DFT results

Co2IrPt (No. 129), (1 0 0) surface plane, 5.6 Å thick film / GGA-PBEsol / electron work function: 5.31 eV
CrB-type nickel monoboride, carbon-for-boron substitution (C_{B}), doped with 12.5% carbon / r²SCAN / cell parameter a: 3.022 Å / unit cell dimension b: 7.238 Å / lattice parameter c: 2.906 Å / average distance from the impurity site to the 2 nearest atoms: 1.586 Å / lattice volume change on a per-atom basis: 0.569 %
Nb8Sn3AuC4 (Imm2) / HSE / ΔH_f: -0.56 eV atom⁻¹
AsK (No. 19), (0 0 1) surface plane, 17.3 Å thick film / HISS / computed smallest valence-to-conduction band gap at the same k-point: 1.475 eV